zincblende GaAs [F-43m], Ir-for-Ga substitution, charge 0, spin 1, about Cs symmetry, nucleus: As with 4 Ga at 2.45 to 2.46 Å, 6.19 Å from the atom with the most spin, mean of 4 alike
functional: PBEsol on HSE06 geometries
remark: the ground state is unsure
⁷⁵As NQCC: 8.17 MHz
local spin population from Voronoi analysis: 0.023 electrons